Ga2Se2S (Imm2, #44) by r²SCAN+rVV10 → ∂E_g/∂p 58.4 meV/GPa, computed V(dE_g/dV) -2.16 eV, computed a_V (lowest direct gap) -1.79 eV, bulk modulus under hydrostatic loading 37.0 GPa
AlCd2AgS4 (I-42m, #121) by r²SCAN → ∂E_g/∂p 48.8 meV/GPa, computed V(dE_g/dV) -3.14 eV, computed a_V (lowest direct gap) -2.72 eV, bulk modulus under hydrostatic loading 64.3 GPa
CsNH2SO3 (P2_1/c, #14) by r²SCAN → ∂E_g/∂p 205 meV/GPa, computed V(dE_g/dV) -3.25 eV, computed a_V (lowest direct gap) -3.31 eV, bulk modulus under hydrostatic loading 15.8 GPa
TiGa2F8 (C2/m, #12) by r²SCAN+U → ∂E_g/∂p -35.2 meV/GPa, computed V(dE_g/dV) 1.65 eV, computed a_V (lowest direct gap) 1.72 eV, bulk modulus under hydrostatic loading 47.0 GPa
C16H16Cl2O2Sn (Cc, #9) by r²SCAN+rVV10 → ∂E_g/∂p -93.5 meV/GPa, computed V(dE_g/dV) 1.09 eV, computed a_V (lowest direct gap) 1.05 eV, bulk modulus under hydrostatic loading 11.7 GPa
Sr2MgH6 (P-3m1) by r²SCAN → ∂E_g/∂p 21.6 meV/GPa, computed V(dE_g/dV) -1.01 eV, computed a_V (lowest direct gap) -0.94 eV, bulk modulus under hydrostatic loading 46.8 GPa
C24H30Cd2N2O10 (P-1, #2) by r²SCAN+rVV10 → ∂E_g/∂p -78.1 meV/GPa, computed V(dE_g/dV) 1.41 eV, computed a_V (lowest direct gap) 1.07 eV, bulk modulus under hydrostatic loading 18.1 GPa
CsSO3F (P2_1/c, #14) by r²SCAN → ∂E_g/∂p 186 meV/GPa, computed V(dE_g/dV) -3.16 eV, computed a_V (lowest direct gap) -3.12 eV, bulk modulus under hydrostatic loading 17.0 GPa
CeCaNa2Se4 (P2/m, #10) by r²SCAN+rVV10 → ∂E_g/∂p 11.9 meV/GPa, computed V(dE_g/dV) -0.45 eV, computed a_V (lowest direct gap) -0.51 eV, bulk modulus under hydrostatic loading 38.2 GPa
Li6HoB3O9 (P2_1/c, #14) by r²SCAN (remark: 4f levels left out) → ∂E_g/∂p 50.1 meV/GPa, computed V(dE_g/dV) -4.28 eV, computed a_V (lowest direct gap) -4.28 eV, bulk modulus under hydrostatic loading 85.5 GPa
Cu2HgSiSe4 (Pmn21) by r²SCAN → ∂E_g/∂p 46.3 meV/GPa, computed V(dE_g/dV) -3.03 eV, computed a_V (lowest direct gap) -3.03 eV, bulk modulus under hydrostatic loading 65.4 GPa
RhCs4O5 (I4, #79) by r²SCAN → ∂E_g/∂p 17.2 meV/GPa, computed V(dE_g/dV) -0.46 eV, computed a_V (lowest direct gap) -0.44 eV, volume scaling exponent of the magnetic moment 0.01, bulk modulus under hydrostatic loading 26.9 GPa
Au2CaF8 (P4/mcc, #124) by r²SCAN → ∂E_g/∂p -73.7 meV/GPa, computed V(dE_g/dV) 1.47 eV, computed a_V (lowest direct gap) 1.47 eV, bulk modulus under hydrostatic loading 19.9 GPa
RbBaTaS4 (Pnma) by r²SCAN+rVV10 → ∂E_g/∂p -40.8 meV/GPa, computed V(dE_g/dV) 1.21 eV, computed a_V (lowest direct gap) 0.96 eV, bulk modulus under hydrostatic loading 29.7 GPa
ZnBaCl4 (Pnna, #52) by r²SCAN+rVV10 → ∂E_g/∂p 51.9 meV/GPa, computed V(dE_g/dV) -1.37 eV, computed a_V (lowest direct gap) -1.37 eV, bulk modulus under hydrostatic loading 26.4 GPa
Re3Ba5O15Cl (P6_3cm, #185) by r²SCAN → ∂E_g/∂p 13.6 meV/GPa, computed V(dE_g/dV) -0.79 eV, computed a_V (lowest direct gap) -0.67 eV, bulk modulus under hydrostatic loading 57.7 GPa
CoMg2F6 (R3, #146) by r²SCAN+U → ∂E_g/∂p -3.7 meV/GPa, computed V(dE_g/dV) 0.25 eV, computed a_V (lowest direct gap) 0.39 eV, volume scaling exponent of the magnetic moment -0.01, bulk modulus under hydrostatic loading 66.9 GPa
BiCa2Rb3O6 (C2/m, #12) by r²SCAN → ∂E_g/∂p 55.8 meV/GPa, computed V(dE_g/dV) -4.11 eV, computed a_V (lowest direct gap) -3.65 eV, bulk modulus under hydrostatic loading 73.6 GPa
Sc2HfS5 (Cmcm) by r²SCAN → ∂E_g/∂p -81.6 meV/GPa, computed V(dE_g/dV) 5.08 eV, computed a_V (lowest direct gap) 3.00 eV, bulk modulus under hydrostatic loading 62.2 GPa
CuZn3O9P2 (C2/m, #12) by r²SCAN → ∂E_g/∂p 6.1 meV/GPa, computed V(dE_g/dV) -0.84 eV, computed a_V (lowest direct gap) -0.76 eV, volume scaling exponent of the magnetic moment -0.07, bulk modulus under hydrostatic loading 138 GPa
KMgN2H3 (Pnma, #62) by r²SCAN → ∂E_g/∂p 215 meV/GPa, computed V(dE_g/dV) -3.78 eV, computed a_V (lowest direct gap) -3.78 eV, bulk modulus under hydrostatic loading 17.6 GPa
Ti2BaO5 (C2, #5) by r²SCAN → ∂E_g/∂p -10.8 meV/GPa, computed V(dE_g/dV) 1.39 eV, computed a_V (lowest direct gap) 1.30 eV, bulk modulus under hydrostatic loading 129 GPa
C11H6AgNO4 (P-1) by r²SCAN+rVV10 → ∂E_g/∂p -90.5 meV/GPa, computed V(dE_g/dV) 1.61 eV, computed a_V (lowest direct gap) 0.74 eV, bulk modulus under hydrostatic loading 17.7 GPa
Bi2NiPtO6 (R3) by r²SCAN+U → ∂E_g/∂p 15.4 meV/GPa, computed V(dE_g/dV) -1.83 eV, computed a_V (lowest direct gap) -1.82 eV, volume scaling exponent of the magnetic moment 0.05, bulk modulus under hydrostatic loading 118 GPa
RbTb2Ag3Te5 (Cmcm) by r²SCAN+rVV10 (remark: 4f levels left out) → ∂E_g/∂p -81.7 meV/GPa, computed V(dE_g/dV) 3.02 eV, computed a_V (lowest direct gap) 2.03 eV, bulk modulus under hydrostatic loading 37.0 GPa
GaInZnSe2S2 (P1, #1) by r²SCAN → ∂E_g/∂p 71.6 meV/GPa, computed V(dE_g/dV) -2.95 eV, computed a_V (lowest direct gap) -2.95 eV, bulk modulus under hydrostatic loading 41.2 GPa
CoVGe (F-43m, #216) by r²SCAN → ∂E_g/∂p 2.0 meV/GPa, computed V(dE_g/dV) -0.39 eV, computed a_V (lowest direct gap) -0.61 eV, bulk modulus under hydrostatic loading 194 GPa
PaCsH2Cl8 (P-1, #2) by r²SCAN+rVV10 → ∂E_g/∂p -33.5 meV/GPa, computed V(dE_g/dV) 0.39 eV, computed a_V (lowest direct gap) 0.36 eV, bulk modulus under hydrostatic loading 11.5 GPa
PtGe2Te2Se2 (C2/m, #12) by r²SCAN+rVV10 → ∂E_g/∂p -61.3 meV/GPa, computed V(dE_g/dV) 1.64 eV, computed a_V (lowest direct gap) 2.91 eV, bulk modulus under hydrostatic loading 26.8 GPa
C3H16N6O2S3 (C2/c) by r²SCAN+rVV10 → ∂E_g/∂p 0.1 meV/GPa, computed V(dE_g/dV) 0.00 eV, computed a_V (lowest direct gap) 0.21 eV, bulk modulus under hydrostatic loading 17.2 GPa
Nb2Mg2AgO8 (P-1, #2) by r²SCAN → ∂E_g/∂p 7.5 meV/GPa, computed V(dE_g/dV) -0.87 eV, computed a_V (lowest direct gap) -0.82 eV, volume scaling exponent of the magnetic moment 0.12, bulk modulus under hydrostatic loading 116 GPa
BaCa2P2 (P-3m1) by r²SCAN+rVV10 → ∂E_g/∂p -15.9 meV/GPa, computed V(dE_g/dV) 0.68 eV, computed a_V (lowest direct gap) 1.02 eV, bulk modulus under hydrostatic loading 43.1 GPa